Computed values

r2SCAN predicts that AlSb [P4$_{2}$/mnm, No. 136] has a density of 3.987 g/cm³, a mean distance to the nearest neighbour of 2.661 Å, a lattice constant a of 7.519 Å, a lattice constant c of 4.383 Å and a shortest distance from Al to another atom of 2.661 Å. Experimentally, AlSb (sphalerite, F-43m) has a density of 4.218 g/cm³.
r2SCAN predicts that Al$_{3}$AsInSb$_{3}$ [P3m1, No. 156] has a density of 4.537 g/cm³, a mean distance to the nearest neighbour of 2.620 Å, a lattice constant a of 4.333 Å, a lattice constant c of 14.31 Å and a mean distance from the Sb site to its 4 nearest neighbours of 2.700 Å.
r2SCAN gives Zr2IrNi3 [R-3m] a density of 10.51 g/cm³, a mean distance to the nearest neighbour of 2.604 Å, a lattice constant a of 4.891 Å, a lattice constant c of 12.60 Å and a mean distance from the Zr site to its 16 nearest neighbours of 2.950 Å.
PBEsol predicts that RbBaSb [P63/mmc] has a density of 4.817 g/cm³, a mean distance to the nearest neighbour of 3.540 Å, a lattice constant a of 5.803 Å, a lattice constant c of 8.146 Å and a mean distance from the Rb site to its 3 nearest neighbours of 3.350 Å.
r2SCAN gives Rb [Fddd] a density of 1.459 g/cm³, a lattice constant a of 4.915 Å, a lattice constant b of 17.78 Å and a lattice constant c of 17.80 Å. When Rb (bcc, Im-3m) is measured, the density is 1532 kg/m³ (293 K).
r2SCAN predicts that AsB$_{3}$N$_{2}$ [P3m1, No. 156] has a density of 4.510 g/cm³, a mean distance to the nearest neighbour of 1.634 Å, a lattice constant a of 2.849 Å, a lattice constant c of 7.089 Å and a mean distance from the As site to its 4 nearest neighbours of 1.934 Å.
r2SCAN predicts that BeSeTe$_{2}$Zn$_{2}$ [P6$_{3}$mc, No. 186] has a density of 5.324 g/cm³, a mean distance to the nearest neighbour of 2.442 Å, a lattice constant a of 4.103 Å, a lattice constant c of 20.28 Å and a mean distance from the Se site to its first shell of neighbours of 2.241 Å.
r2SCAN gives CdPb$_{2}$SnTe$_{4}$ [P2/m, No. 10] a density of 7.396 g/cm³, a mean distance to the nearest neighbour of 3.144 Å, a lattice constant a of 7.779 Å, a lattice constant b of 4.511 Å, a lattice constant c of 7.842 Å and a β of the conventional cell of 109.4 °.
r2SCAN predicts that Sn3Pb3Si2 [P3m1] has a density of 6.449 g/cm³, a mean distance to the nearest neighbour of 2.706 Å, a lattice constant a of 4.522 Å, a lattice constant c of 15.04 Å and a mean distance from the Pb site to its 4 nearest neighbours of 2.840 Å.
r2SCAN predicts that HfLiPtTl [F$\bar{4}$3m, No. 216] has a density of 14.09 g/cm³, a mean distance to the nearest neighbour of 2.818 Å, a lattice constant a of 6.509 Å and a mean distance from the Tl site to its 8 nearest neighbours of 2.818 Å.
PBEsol gives PtRh$_{2}$Zn$_{3}$Zr$_{3}$ [P$\bar{6}$2m, No. 189] a density of 9.679 g/cm³, a mean distance to the nearest neighbour of 2.641 Å, a lattice constant a of 7.095 Å, a lattice constant c of 3.427 Å and a mean distance from the Rh site to its 9 nearest neighbours of 2.714 Å.
r2SCAN predicts that Zr8Co2FeNi [P422] has a density of 7.210 g/cm³, a mean distance to the nearest neighbour of 2.693 Å, a lattice constant a of 6.309 Å, a lattice constant c of 5.567 Å and a mean distance from the Fe site to its 10 nearest neighbours of 2.703 Å.
r2SCAN+rVV10 predicts that S$_{6}$Se$_{2}$Sn$_{3}$W [P3m1, No. 156] has a density of 5.431 g/cm³, a mean distance to the nearest neighbour of 2.552 Å, a lattice constant a of 3.602 Å, a lattice constant c of 24.22 Å and a mean distance from the W site to its 6 nearest neighbours of 2.530 Å.
r2SCAN+D3(BJ) gives Mo$_{2}$NbSe$_{8}$V [Pmm2, No. 25] a density of 6.448 g/cm³, a mean distance to the nearest neighbour of 2.522 Å, a lattice constant a of 3.346 Å, a lattice constant b of 12.79 Å, a lattice constant c of 5.823 Å and a mean distance from the V site to its 6 nearest neighbours of 2.497 Å.
r2SCAN gives CdMg$_{2}$Te$_{6}$Zn$_{3}$ [P3m1, No. 156] a density of 4.951 g/cm³, a mean distance to the nearest neighbour of 2.709 Å, a lattice constant a of 4.439 Å, a lattice constant c of 22.07 Å and a mean distance from the Te site to its 4 nearest neighbours of 2.733 Å.
PBEsol gives MoN$_{4}$TiV$_{2}$ [P3m1, No. 156] a density of 6.948 g/cm³, a mean distance to the nearest neighbour of 2.074 Å, a lattice constant a of 2.779 Å, a lattice constant c of 10.78 Å and a mean distance from the V site to its 6 nearest neighbours of 2.056 Å.
r2SCAN gives AuHfNbTa [I4/mmm, No. 139] a density of 14.54 g/cm³, a mean distance to the nearest neighbour of 2.873 Å, a lattice constant a of 4.805 Å, a lattice constant c of 12.84 Å, a mean distance from Ta to its 14 nearest neighbours of 3.082 Å and a mean distance from Hf to its 14 nearest neighbours of 3.080 Å.
r2SCAN predicts that SrNiRuSiGe [C2221] has a density of 6.413 g/cm³, a mean distance to the nearest neighbour of 2.514 Å, a lattice constant a of 5.727 Å, a lattice constant b of 10.99 Å, a lattice constant c of 5.727 Å and a mean distance from Ge to its 4 nearest neighbours of 2.416 Å.
r2SCAN predicts that Ga$_{3}$InS$_{4}$Te$_{2}$ [P1, No. 1] has a density of 4.324 g/cm³, a mean distance to the nearest neighbour of 2.341 Å, a lattice constant a of 6.802 Å, a lattice constant b of 6.919 Å, a lattice constant c of 7.632 Å and a mean distance from Ga to its 4 nearest neighbours of 2.433 Å.
r2SCAN gives SSe$_{4}$Sn$_{2}$Te$_{3}$Ti$_{2}$ [P1, No. 1] a density of 4.447 g/cm³, a mean distance to the nearest neighbour of 2.451 Å, a lattice constant a of 6.805 Å, a lattice constant b of 6.954 Å, a lattice constant c of 8.644 Å and a mean distance from S to its 2 nearest neighbours of 2.355 Å.
r2SCAN predicts that TiPdAl5 [P4/mmm] has a density of 4.225 g/cm³, a mean distance to the nearest neighbour of 2.598 Å, a lattice constant a of 4.157 Å, a lattice constant c of 6.576 Å and a mean distance from the Pd site to its 8 nearest neighbours of 2.521 Å.
r2SCAN predicts that MgO$_{2}$Zn [R$\bar{3}$m, No. 166] has a density of 5.315 g/cm³, a mean distance to the nearest neighbour of 2.107 Å, a lattice constant a of 3.001 Å, a lattice constant c of 14.63 Å and a shortest distance from Zn to another atom of 2.141 Å.
r2SCAN predicts that CsK$_{2}$Sb [Fm$\bar{3}$m, No. 225] (biaxially strained by -1% in the (001) plane) has a density of 3.459 g/cm³, a mean distance to the nearest neighbour of 3.730 Å, a shortest distance from K to its first shell of neighbours of 3.730 Å, a longest distance from K to its first shell of neighbours of 3.730 Å and a strain normal to the (001) plane of 0.861 %.
r2SCAN predicts that As$_{4}$BeGe$_{2}$Zn [I$\bar{4}$2m, No. 121] has a density of 5.120 g/cm³, a mean distance to the nearest neighbour of 2.321 Å, a lattice constant a of 5.537 Å, a lattice constant c of 10.99 Å and a mean distance from the Ge site to its 4 nearest neighbours of 2.453 Å.
PBEsol predicts that In$_{2}$O$_{3}$ [Pmma, No. 51] has a density of 6.975 g/cm³, a mean distance to the nearest neighbour of 2.117 Å, a lattice constant a of 7.473 Å, a lattice constant b of 3.391 Å, a lattice constant c of 5.216 Å and a mean distance from the In site to its first shell of neighbours of 2.185 Å. Measurements on In2O3 (phase not stated) find a density of 7.179 g/cm³ (cubic).
HSE06 gives K$_{3}$LiS$_{2}$ [P$\bar{4}$m2, No. 115] a density of 1.732 g/cm³, a mean distance to the nearest neighbour of 3.058 Å, a lattice constant a of 5.041 Å, a lattice constant c of 7.109 Å and a mean distance from the Li site to its 4 nearest neighbours of 3.002 Å.
r2SCAN predicts that KO$_{2}$Y [P6$_{3}$/mmc, No. 194] has a density of 4.141 g/cm³, a mean distance to the nearest neighbour of 2.425 Å, a lattice constant a of 3.452 Å, a lattice constant c of 12.43 Å and a mean distance from the K site to its 6 nearest neighbours of 2.790 Å.
r2SCAN gives Al$_{3}$C$_{2}$Ga$_{5}$O$_{8}$ [P1, No. 1] a density of 4.087 g/cm³, a mean distance to the nearest neighbour of 1.829 Å, a lattice constant a of 5.245 Å, a lattice constant b of 5.246 Å, a lattice constant c of 9.267 Å and a mean distance from Al to its 4 nearest neighbours of 1.832 Å.
r2SCAN gives Pt10PbGe [P-1] a density of 19.20 g/cm³, a mean distance to the nearest neighbour of 2.644 Å, a lattice constant a of 4.779 Å, a lattice constant b of 5.461 Å, a lattice constant c of 7.709 Å and a mean distance from the Pb site to its 8 nearest neighbours of 2.842 Å.
HSE06 gives Ca$_{3}$Nb$_{2}$O$_{8}$ [R$\bar{3}$m, No. 166] a density of 3.824 g/cm³, a mean distance to the nearest neighbour of 1.937 Å, a lattice constant a of 5.921 Å, a lattice constant c of 18.62 Å and a mean distance from the Ca site to its first shell of neighbours of 2.367 Å. When Ca3Nb2O8 (phase not stated) is measured, the density is 4.23 g/cm³.
HSE06 predicts that Mg$_{2}$STe$_{3}$Zn$_{2}$ [Pmm2, No. 25] has a density of 4.319 g/cm³, a mean distance to the nearest neighbour of 2.557 Å, a lattice constant a of 4.298 Å, a lattice constant b of 8.710 Å, a lattice constant c of 6.103 Å and a mean distance from the Zn site to its 4 nearest neighbours of 2.609 Å.
PBEsol gives In$_{5}$Pd$_{2}$Sr [Immm, No. 71] a density of 7.882 g/cm³, a mean distance to the nearest neighbour of 2.760 Å, a lattice constant a of 4.294 Å, a lattice constant b of 8.014 Å, a lattice constant c of 10.71 Å and a mean distance from the Pd site to its 7 nearest neighbours of 2.763 Å.